Simulation summary

Compound & Case & Method & Remark & Result \\
\hline
the reaction Ru(C2H5)Cp(CO)2* → Ru(C2H4)Cp(CO)2* + H* on Ru(0001) precovered with 5.0 C2H5 per nm² & 1.59 nm² cell & r²SCAN+rVV10//rev-vdW-DF2 & the same calculation in rev-vdW-DF2 missed its lab check on clean surfaces' barriers; the layer rearranges into a higher form than its reference, and a lower one may exist; the search may have missed a lower arrangement of the layer & activation energy (E$_{a}$) relative to the adsorbed reactant state 1.13 eV; apparent activation barrier, referenced to the gas-phase reactant -0.48 eV \\
the reaction Ta(HCl)N* → TaN* + HCl* on N-terminated ε-TaN(10-11) & - & rev-vdW-DF2 & this method missed its lab check; freeing the products takes more than this barrier; only an estimate, as no saddle converged; a reactant or product has no intact minimum & activation energy (E$_{a}$) relative to the adsorbed reactant state 0.10 eV \\
scission of surface-bound Rh(CH$_{3}$)(PF$_{3}$)$_{2}$ into surface-bound Rh(PF$_{3}$)$_{2}$ and CH$_{3}$ on Rh(211) & - & r²SCAN+rVV10//rev-vdW-DF2 & the same calculation in rev-vdW-DF2 missed its lab check; the slab's lower magnetic state isn't used & activation energy (E$_{a}$) relative to the adsorbed reactant state 0.08 eV \\
CH$_{3}$NCH$_{2}$(ads) → CH$_{3}$NCH(ads) + H(ads) on Si-terminated TaSi$_{2}$(10-12) & - & r²SCAN+rVV10//rev-vdW-DF2 & the same calculation in rev-vdW-DF2 missed its lab check & activation energy (E$_{a}$) relative to the adsorbed reactant state 0.87 eV; apparent activation barrier, referenced to the gas-phase reactant -1.23 eV \\
SiH$_{4}$(ads) → SiH$_{3}$(ads) + H(ads) on Si-terminated Mo$_{3}$Si(110) & - & RPBE//rev-vdW-DF2 & the top lies below the separated reactants or products & activation energy (E$_{a}$) relative to the adsorbed reactant state 0.20 eV; apparent activation barrier, referenced to the gas-phase reactant -0.63 eV \\
dissociation of adsorbed NHN into adsorbed N$_{2}$ and H on Mo(111) & - & optB88-vdW//rev-vdW-DF2 & the same calculation in rev-vdW-DF2 missed its lab check & activation energy (E$_{a}$) relative to the adsorbed reactant state 0.82 eV \\
Ti(C$_{6}$H$_{6}$)(NH$_{2}$)* → Ti(C$_{6}$H$_{6}$)* + NH$_{2}$* on N/Ti-terminated TiN(100) & - & optB88-vdW//rev-vdW-DF2 & the same calculation in rev-vdW-DF2 missed its lab check & activation energy (E$_{a}$) relative to the adsorbed reactant state 1.49 eV \\
cyclo[CH(O)CHCHCHCH]* → cyclo[CCHCH(O)CHCH]* + H* on W(110) & - & RPBE//rev-vdW-DF2 & - & activation energy (E$_{a}$) relative to the adsorbed reactant state 0.82 eV \\
ligand dissociation step AlH(acac)(ad) → AlH(ad) + acac(ad) on the Al/Rh-terminated (110) face of RhAl & acac: acetylacetonate & RPBE//rev-vdW-DF2 & the saddle has no imaginary mode on a rigid slab; DFT didn't follow the whole path & activation energy (E$_{a}$) relative to the adsorbed reactant state 3.15 eV \\
reaction NO* → N* + O* on Ni/Si-terminated NiSi(010) (axes b < a < c) & - & rev-vdW-DF2 & this method missed its lab check & activation energy (E$_{a}$) relative to the adsorbed reactant state 0.23 eV \\
CH$_{2}$OH(ads) → CHOH(ads) + H(ads) on Si-terminated CoSi$_{2}$(111) & - & r²SCAN+rVV10//rev-vdW-DF2 & the same calculation in rev-vdW-DF2 missed its lab check & activation energy (E$_{a}$) relative to the adsorbed reactant state 0.33 eV \\
Mo(PF$_{3}$)$_{6}$(ads) → Mo(PF$_{3}$)$_{5}$(ads) + PF$_{3}$(ads) on hexagonal MoSi$_{2}$(10-11) (Si termination) & - & r²SCAN+rVV10//rev-vdW-DF2 & the same calculation in rev-vdW-DF2 missed its lab check & activation energy (E$_{a}$) relative to the adsorbed reactant state 1.49 eV; apparent activation barrier, referenced to the gas-phase reactant 0.87 eV \\